At the DFT (r2SCAN) level, AuPt$_{4}$Y in F$\bar{4}$3m shows a total DOS at the Fermi energy calculated with SOC of 0.57 per eV per atom.

At the DFT (r2SCAN) level, Sn$_{4}$Pd$_{15}$Nb in P4/mmm shows a total DOS at the Fermi energy calculated with SOC of 0.16 per eV per atom.